{"formula": "SrMn2O4", "sg": "Ama2", "case": "double counting: following, kelvin: 600", "xc": "PBEsol+DMFT at 600 K", "magnetic ions' share of the states at the poorer edge of the gap by DMFT, taken as 0 if there is no gap or a wide band sets it [%]": 66}